First-principles data

Within PBE, the (11-20) surface of WSiC2 (R3m) (4.7 Å film) is found to have a mean distance to the closest neighbouring atom of 1.879 angstrom, a film thickness (nucleus to nucleus) of 3.291 angstrom and a shortest interatomic distance d$_{min}$ of 1.812 angstrom.
The (11-20) surface of CSi3 (P3m1) (6.8 Å film) was studied in r²SCAN, where its mean distance to the closest neighbouring atom equals 1.968 angstrom, its film thickness (nucleus to nucleus) equals 6.679 angstrom and its shortest interatomic distance d$_{min}$ equals 1.799 angstrom.
A 2D sheet of Hf$_{2}$SSe$_{3}$ (Pm) (3-layer slab) was studied in r²SCAN+D3(BJ), where its mean distance to the closest neighbouring atom equals 2.598 angstrom, its thickness between the outermost atoms equals 15.48 angstrom and its average layer spacing d$_{avg}$ equals 6.161 angstrom.
Within rev-vdW-DF2, a sheet of CrSiTe3 (R-3) (2 layers) is found to have a mean distance to the closest neighbouring atom of 2.538 angstrom, a thickness between the outermost atoms of 10.29 angstrom and an average layer spacing d$_{avg}$ of 6.843 angstrom.
A (100)-oriented surface of orthorhombic PtSi (Pnma) (t$_{film}$ = 11.1 Å) was studied in PBEsol, where its mean distance to the closest neighbouring atom equals 2.392 angstrom, its film thickness (nucleus to nucleus) equals 10.13 angstrom and its shortest interatomic distance d$_{min}$ equals 2.345 angstrom.
A (100)-oriented surface of magnesium niobium oxide (MgNb$_{2}$O$_{6}$) (P$\bar{4}$2$_{1}$m) (t$_{film}$ = 9.5 Å) was studied in PBE, where its mean distance to the closest neighbouring atom equals 1.879 angstrom, its film thickness (nucleus to nucleus) equals 9.227 angstrom and its shortest interatomic distance d$_{min}$ equals 1.785 angstrom.
The (11-20) surface of HfMoN2 (P-6m2) (7.3 Å film) was studied in PBEsol, where its mean distance to the closest neighbouring atom equals 2.098 angstrom, its film thickness (nucleus to nucleus) equals 6.019 angstrom and its shortest interatomic distance d$_{min}$ equals 1.995 angstrom.
Within PBE+D3(BJ), a sheet of ZrSeTe (P3m1) (3 layers) is found to have a mean distance to the closest neighbouring atom of 2.752 angstrom, a thickness between the outermost atoms of 16.14 angstrom and an average layer spacing d$_{avg}$ of 6.355 angstrom.